copper(II) sulfide (CuS) (P6₃mc, No. 186); rSCAN (remark: doubtful: it includes the strain energy of another functional's geometry); ΔHf: -0.27 eV atom⁻¹ [observed: CuS (covellite, P63/mmc): formation enthalpy = -54.6 kJ/mol (298 K)]
Nb₃Zr₂W₃ (Immm, No. 71); hybrid DFT (HSE06); ΔHf: 0.12 eV atom⁻¹
indium(I) selenide (In₂Se) (P6₃/mmc, No. 194); DFT (r2SCAN) (remark: doubtful: it includes the strain energy of another functional's geometry); ΔHf: -0.36 eV atom⁻¹
MgZnSe₂ (P6̄m2, No. 187); DFT (LDA); ΔHf: -0.80 eV atom⁻¹
TiB₄ (Immm, No. 71); PET-OMat-S (machine-learned potential); ΔHf: -0.24 eV atom⁻¹
ZnSnO3 (Amm2); DFT (PBEsol); ΔHf: -1.37 eV atom⁻¹
HfTa₂Zn₃ (P4/mmm, No. 123); hybrid DFT (HSE06); ΔHf: 0.07 eV atom⁻¹
FePdSb (P4/nmm, No. 129); hybrid DFT (HSE06) (remark: doubtful: it includes the strain energy of another functional's geometry); ΔHf: -0.33 eV atom⁻¹
Cu₄PbSiS₄Se₂ (Cm, No. 8); DFT (r2SCAN); ΔHf: -0.40 eV atom⁻¹
HfTa₃N₄ (C2/m, No. 12); PET-MAD-S 1.6 (machine-learned potential); ΔHf: -1.19 eV atom⁻¹
LuSbO₄ (P2/c, No. 13); DFT (PBEsol); ΔHf: -2.46 eV atom⁻¹
Y2NiSnO6 (P4/mmm); revTPSS (remark: doubtful: it includes the strain energy of another functional's geometry); ΔHf: -2.08 eV atom⁻¹
Nb₆AlGa (Pm3̄, No. 200); DFT (r2SCAN); ΔHf: -0.24 eV atom⁻¹
In2AlP2As (P3m1); PET-OMAD-S (machine-learned potential); ΔHf: -0.28 eV atom⁻¹
bismuth selenide (Bi₂Se₃) (P3̄m1, No. 164); rev-vdW-DF2; ΔHf: -0.38 eV atom⁻¹ [observed: Bi2Se3 (R-3m): formation enthalpy = -140.2 kJ/mol (298 K)]
Zr₆GaN (R3̄, No. 148); DFT (LDA) (remark: doubtful: it includes the strain energy of another functional's geometry); ΔHf: -0.69 eV atom⁻¹
HfTe3 (P4/nmm); DFT (r2SCAN); ΔHf: -0.28 eV atom⁻¹
aluminum niobate (AlNbO₄) (Cmcm, No. 63); rSCAN (remark: doubtful: it includes the strain energy of another functional's geometry); ΔHf: -2.98 eV atom⁻¹
CaVO₂ (C2/m, No. 12); DFT (PBEsol); ΔHf: -2.39 eV atom⁻¹
CoRh₃As₄P₄ (P1, No. 1); MACE-MPA-0 (machine-learned potential); ΔHf: -0.55 eV atom⁻¹
AuCu2InSn4 (P-3m1); SOGGA (remark: doubtful: it includes the strain energy of another functional's geometry); ΔHf: -0.08 eV atom⁻¹
Sr₂Er₂Cr₄O₁₁ (Cmmm, No. 65); PBE+U; ΔHf: -2.88 eV atom⁻¹
SrAg₃ (Pnma, No. 62); optB88-vdW (remark: doubtful: it includes the strain energy of another functional's geometry); ΔHf: -0.27 eV atom⁻¹
YSc₂Ge₄ (Immm, No. 71); r²SCAN+SOC (remark: doubtful: it includes the strain energy of another functional's geometry); ΔHf: -0.76 eV atom⁻¹